Computed values

With r²SCAN+rVV10, we obtain for AcCl3 [P6_3/m] a share of the heat-carrying phonons' scattering that is by four-phonon collisions at 300 K by the Boltzmann equation in r2SCAN of 5 % and a lattice thermal conductivity in its best direction at 300 K by the Boltzmann equation in r2SCAN of 3.91 W/(m K).

Calculations on BePdS2 [P-4m2] with r²SCAN yield a share of the heat-carrying phonons' scattering that is by four-phonon collisions at 300 K by the Boltzmann equation in r2SCAN of 6 %.

Calculations on LaPaN2Se [Amm2] (temperature: 300) with r²SCAN+rVV10 yield a share of the heat-carrying phonons' scattering that is by four-phonon collisions at 300 K by the Boltzmann equation in r2SCAN of 5 % and a free path beyond which half of the heat is carried at 300 K by the Boltzmann equation in r2SCAN of 37.0 nm.

Calculations on Cs5LaTe8 [I-4] (temperature: 300) with r²SCAN+rVV10 yield a share of the heat-carrying phonons' scattering that is by four-phonon collisions at 300 K by the Boltzmann equation in r2SCAN of 14 % and a free path beyond which half of the heat is carried at 300 K by the Boltzmann equation in r2SCAN of 7.4 nm.

Calculations on CeThN2Te [P4/nmm] (temperature: 300) with r²SCAN yield a share of the heat-carrying phonons' scattering that is by four-phonon collisions at 300 K by the Boltzmann equation in r2SCAN of 13 % and a free path beyond which half of the heat is carried at 300 K by the Boltzmann equation in r2SCAN of 17.3 nm.